Simulation summary

## SnTiSe4 [P2/c]
M08-HX results
calculated widest gap near the Fermi level: 2.889 eV
calculated gap between filled and empty levels: 2.889 eV

## VMgO3 [Cmcm], (110)-oriented surface, film 18.6 angstroms in thickness
PET-OMat-S (machine-learned potential) results
surface energy: 1.20 J/m²

## Bi3Sn3Cu4Au2 [P3m1], B_i^0 defect, 36-atom host supercell
rev-vdW-DF2 results
density of states within about 0.4 eV of the Fermi level: 0.379 states/eV per atom

## ScRbGeBr6 [P312], (11-20)-oriented surface, film 7.0 angstroms in thickness
sX-LDA results
electron affinity: 3.44 eV